## CoGa2 [P4/mmm]
r2SCAN results
formation energy: -0.16 eV/atom

## BaLaNbO5 [P1, #1]
r2SCAN results
density: 6.27 g/cm³
energy above competing phases: 30 meV/atom
cohesive energy: 6.67 eV/atom